First-principles data

| Formula | Symmetry | System | Theory | Remark | Result |
|---|---|---|---|---|---|
| GeSi7 | R3 | (0001) in-plane biaxial strain of -3% | GFN1-xTB (tight binding) | - | density of states within about 0.2 eV of the Fermi level 0.168 states/eV per atom; energy relative to the unstrained cell 17.04 meV/atom; mean in-plane stress, positive in tension -4.555 GPa |
| Cd | P6/mmm | - | PET-OMAD-S (machine-learned potential) | without LO-TO splitting | highest zone-center phonon frequency 119 cm⁻¹ |
| Zn2Sr | Fd-3m | - | PET-MAD-S 1.6 (machine-learned potential) | - | formation energy -0.18 eV per atom |
| FeMn2Te3 | R32 | (0001) plane strained biaxially by -2.25%, remaining dimensions unchanged | LDA | - | calculated band gap 0.00 eV |